* cubic Cr3W (Fm-3m, cubic): PBEsol+DMFT largest screened d-shell local moment in the paramagnetic phase 0.123 μB, largest instantaneous d-shell magnetic moment 2.001 μB, mass enhancement m*/m 1.206
* cubic AgF6FeRb2 (Fm-3m, cubic): PBEsol+DMFT (remark: not the ground state) largest screened d-shell local moment in the paramagnetic phase 4.821 μB, largest instantaneous d-shell magnetic moment 4.838 μB
* RuCuO4 (Pnc2), Fe substituting for Ru, 1 in 4: PBEsol+DMFT largest screened d-shell local moment in the paramagnetic phase 2.737 μB, largest instantaneous d-shell magnetic moment 3.061 μB
* zinc blende TeZn, Ti-for-Zn substitution (Ti_{Zn}), 1-in-16 replacement: PBEsol+DMFT largest screened d-shell local moment in the paramagnetic phase 1.955 μB, largest instantaneous d-shell magnetic moment 2.160 μB
* tetragonal AuGa2MnRh4 (P4/mmm, tetragonal), neutral vacant Mn site (Va_{Mn}), supercell size: 32 atoms: PBEsol+DMFT largest screened d-shell local moment in the paramagnetic phase 3.324 μB, largest instantaneous d-shell magnetic moment 3.554 μB
* orthorhombic AuCo2Sn (Pmmm, orthorhombic), biaxially strained by +1% in the (100) plane (tetragonal {110}): PBEsol+DMFT largest screened d-shell local moment in the paramagnetic phase 0.617 μB, largest instantaneous d-shell magnetic moment 1.498 μB
* gamma′-Co3Ti, Au-for-Co substitution (Au_{Co}), 1-in-24 replacement: PBEsol+DMFT largest screened d-shell local moment in the paramagnetic phase 0.368 μB, largest instantaneous d-shell magnetic moment 1.618 μB
* tetragonal C4CoN6 (P42/mnm, tetragonal): PBEsol+DMFT largest screened d-shell local moment in the paramagnetic phase 2.768 μB, largest instantaneous d-shell magnetic moment 2.822 μB